Crystal, System, Functional, Remark, Quadrupole coupling C_Q of ¹⁷O [MHz]
low-density amorphous structure of InGaZnO4 at 5.24 grams per cubic centimetre, "O atom (bonded to 2 In and 1 Ga; to 2 In, 1 Ga and 1 Zn without the defect; 3.30 Å from the defect) at an O vacancy holding one H (charge -1; as H on metal; the missing O was bonded to 2 In and 1 Ga; nearest metals In at 1.6 Å, In at 2.0 Å, In at 2.9 Å, In at 3.5 Å and Ga at 3.5 Å)", LAK on r²SCAN geometries, "such values missed their lab check; a learned potential made the glass; metals trap two of the electrons, and in HSE06 such forms are almost never as stable as charge +1", 2.58